r²SCAN+rVV10 run on β-Si₃N₄(0001) surface with 6.0 NH₂/nm² and 6.0 NH/nm², reaction N-SiH2(NEt2)* + H → N-SiH2(NEtCHMe)* + H2 (hydrogen abstraction by a radical; following N-H* + SiH2(NEt2)2 → N-SiH2(NEt2)* + HNEt2; the grafted Si is bonded to one NH of the surface), slab model with a 1.50 nm² lateral cell (remark: not checked against measurements; no saddle was found) finished: activation barrier relative to the start of the reaction pathway = 0.00 eV, overall kinetic barrier for reaction and desorption (largest cumulative climb between any state and a later one) = 0.04 eV
transition-state theory on optB88-vdW//r²SCAN+rVV10 run on W(110) (clean surface), reaction AlEt3 → AlEt2* + Et* (AlEt3 = triethylaluminium) at a full inhibitor layer of (dimethylamino)trimethylsilane (bound by SiMe3(NMe2) → SiC5H14N* + ½ H2; 2.0 per nm²), 1.48 nm² slab cell, gas phase at 10 Pa (remark: not checked against measurements; from a constrained structure, not a true saddle; the product can fall back, so it assumes a further step that takes 1 s; the top may be a constrained point on the way into the layer; with estimated vibrations) finished: base-10 logarithm of the per-site net rate in s⁻¹ at 150 °C, assuming no competing reactions = -2.6, base-10 logarithm of the per-site net rate in s⁻¹ at 250 °C, assuming no competing reactions = -4.7, base-10 logarithm of the per-site net rate in s⁻¹ at 350 °C, assuming no competing reactions = -6.4
ωB97M-V/SMD//B3LYP-D4 run on the aqueous cleavage of the Ti-O bond of Ti(OH)3-OSi(OH)3 (a cluster model of a silicate of Ti) by F⁻, 3 further explicit waters, etchant at 1 mol/L, a path on which the metal first binds the new group (remark: this method missed its lab check; the change with temperature is unreliable; the metal has fewer neighbors than in many solids, so may react far more easily than its film; the metal may hold too few waters; ωB97M-V's barriers on metals are below measured ones; forms with a further bridge, which can be much lower, were left out) finished: Gibbs free energy barrier at 80 °C (largest rise from the reactants or any preceding minimum) = 47.6 kJ/mol, log10 of the Eyring rate constant per bond (s⁻¹) at 80 °C and 1 M etchant = 5.8
HSE06-D3(BJ)//r²SCAN+rVV10 run on a-HfO₂ with a surface OH coverage of 6.7 per nm², reaction HfCp(OMe)3 → Hf(C5H5)(OMe)2* + OMe* (HfCp(OMe)3 = (cyclopentadienyl)trimethoxohafnium), 1.19 nm² of surface per supercell (remark: r2SCAN+rVV10 missed its lab check on barriers; a lower path may exist; one patch of a glass that a learned potential made) finished: activation energy from the adsorbed state = 1.31 eV, transition-state energy referenced to the reactants at infinite separation = -1.48 eV
r²SCAN+rVV10 run on clean surface of amorphous Al₂O₃, top Al atom (originally bonded to 3 O) carrying 1 acnac (the surface has 1 H on its O atoms; acnac = 4-iminopent-2-en-2-olate), periodic surface cell, 1.11 nm² in area (remark: one patch of a glass that a learned potential made) finished: Bader charge of the Al atom = 2.59 e, total Bader charge on the ligands = -0.85 e, Δz of the Al atom (positive outward) = 0.40 angstrom, shortest Al–surface bond length = 1.77 angstrom, remaining back-bond count of the Al atom to the surface = 3
optB88-vdW//rev-vdW-DF2 run on CO2 adsorbed on Al-terminated θ-CuAl2(001) (remark: the same calculation in rev-vdW-DF2 missed its lab check on binding energies) finished: Gibbs adsorption energy within the harmonic approximation at 200 °C and 10 Pa = -0.38 eV, Gibbs adsorption energy within the harmonic approximation at 300 °C and 10 Pa = -0.13 eV, Gibbs adsorption energy within the harmonic approximation at 400 °C and 10 Pa = 0.12 eV
CCSD(T)//ωB97X-D3(BJ) run on gas-phase negative ion formation via e⁻ + PH(CF₃) → P(CF₃) + H⁻ (remark: not checked against measurements) finished: thermochemical threshold at 0 K = 2.53 eV
r2SCAN meta-GGA run on Y,Ta-codoped polar orthorhombic ZrO₂ (Pca2₁) with 6.25% Y and 6.25% Ta on the cation sites, (001) epitaxial film, biaxial strain of -2%, alloy modelled by one Zr₂₈Y₂Ta₂O₆₄ SQS, spatially uniform switching where the spacer layers turn polar and the polar layers turn into spacers (remark: not checked against measurements) finished: energy barrier to polarisation reversal, ΔEb = 39.1 meV per formula unit, energy difference between the reversed and initial states at fixed dopant positions = -2.0 meV per formula unit, spontaneous polarisation along c, taken as half the switched charge = 58.3 μC cm⁻²
DFT-LDA run on Ga₀.₇₅Sc₀.₂₅N (wurtzite), Lu content 8.33% of cation sites, cell and ions relaxed to zero stress, single Ga₃₂Sc₁₂Lu₄N₄₈ SQS cell (remark: not checked against measurements) finished: longitudinal sound velocity v33^D = 6.57 km s⁻¹
LC-ωPBE-D3(BJ)/SMD//B3LYP-D4 run on Ge–H bond-breaking reaction between the OH⁻ anion and the Ge model cluster GeH(GeH₃)₂-H with water as solvent, 2 additional explicit H₂O, etchant at 1 mol L⁻¹, associative reaction path (remark: this method missed its lab check; no saddle was found, so a constrained structure stands in for it) finished: Gibbs free energy of TS2 (Ge–H bond cleavage) relative to the separated reactants at 25 °C = 116.7 kJ/mol
r²SCAN+rVV10 run on Ta_2/ML-WS₂ (ML = monolayer), unreacted with the surface (remark: this method missed its lab check; a much lower form may have been missed; rests on an intact structure that is metastable against reacting with the surface; the heaped form may be barely stable, or a saddle) finished: energy of the heaped or upright form less the flat-lying form = 1.36 eV
r2SCAN meta-GGA run on Zr [P63/mmc], Ca on Zr's site at the I2 stacking fault on (0001) finished: dNN(Ca), site closest to fault plane = 3.279 angstrom, dNN(Ca) far from the fault = 3.259 angstrom, relaxation volume far from the fault = 6.9 Å3
r²SCAN+rVV10//rev-vdW-DF2 run on H₂ on Ru(0001) in the presence of preadsorbed acac (1.9 ligands/nm²), 1.59 nm² cell, acac: acetylacetonate (remark: the same calculation in rev-vdW-DF2 missed its lab check on clean surfaces; an adsorbed state may be short-lived) finished: adsorbate binding energy (negative = attractive) = -0.56 eV
PBEsol ΔSCF on HSE06 geometries run on orthorhombic HfO2(100) on amorphous SiO2, Hf atom (bonded to 7 O at 2.02 to 2.34 Å; 4.0 Å into the orthorhombic HfO2 from the interface) in a stack (remark: atoms' shifts narrowly missed their lab check; one small model of the interface; the frozen core made Hf's shifts 21% too large in test molecules) finished: Hf 4f BE shift (vs. mean line inside orthorhombic HfO₂) = -0.07 eV, initial-state part of the Hf 4f shift (relative to the mean line inside the orthorhombic HfO2) = -0.09 eV, final-state (screening) part of the Hf 4f shift (relative to the mean line inside the orthorhombic HfO2) = 0.02 eV
r²SCAN with semicore states run on a-InGaZnO₄ (low density, 5.53 g/cc), Zn atom (bonded to 4 O at 1.90 to 2.16 Å), melt-quench model no. 7, without defects (remark: such values missed their lab check; a learned potential made the glass) finished: electric quadrupole interaction constant C_Q(⁶⁷Zn) = 32.2 MHz
HSE06 on r²SCAN geometries run on a-In–Ga–Zn–O with cation ratio In:Ga:Zn = 1:2:1, O atom (bonded to 2 Ga and 1 Zn; 3.92 Å from the defect) at an O vacancy holding one H (charge +1; as H on metal; the missing O was bonded to 1 In and 2 Ga; nearest metals Ga at 1.8 Å, In at 1.9 Å, Ga at 2.2 Å, Ga at 3.6 Å and Ga at 3.7 Å) (remark: such values missed their lab check; a learned potential made the glass; includes a lasting rearrangement of the glass) finished: C_Q(¹⁷O) = 4.19 MHz